First-principles data

Task: estimate the r²SCAN result for an O vacancy with added H near the interface of amorphous SiO2 on amorphous InGaZnO4 (model 2) (1.8 Å into the amorphous SiO2 from interface 2) (remark: one site in one model; the passivant doesn't stay bonded at the defect; includes a wider rearrangement of the stack; its depth differs with its charge; the same calculation in HSE06 missed its lab check).
Answer: (+3/+1) charge transition level above the VBM of amorphous InGaZnO4 1.12 eV

Task: estimate the r²SCAN result for an O vacancy with added NH near the interface of amorphous Al2O3 on amorphous InGaZnO4 (6.4 Å into the amorphous InGaZnO4 from interface 1) (remark: one site in one model; a metastable level in HSE06; the glass itself may hold the carrier; the same calculation in HSE06 missed its lab check).
Answer: (+1/0) charge transition level above the VBM of amorphous InGaZnO4 0.50 eV

Task: estimate the HSE result for extra H atom at an interstitial site near the amorphous HfO2/amorphous InGaZnO4 interface (1.7 Å from interface 1 in a-HfO2, bonded to 1 O for q = +1 and to 1 O for q = -1) (remark: one site in one model; one charge is only metastable; the H stays a proton, with its electrons on the stack's own atoms; this method missed its lab check).
Answer: (+1/-1) charge transition level above the VBM of amorphous InGaZnO4 3.37 eV, thermodynamic transition level (+1/-1), energy below the conduction band minimum of amorphous InGaZnO4 -0.74 eV, (+1/-1) charge transition level above the VBM of amorphous HfO2 3.06 eV and thermodynamic transition level (+1/-1), energy below the conduction band minimum of amorphous HfO2 2.49 eV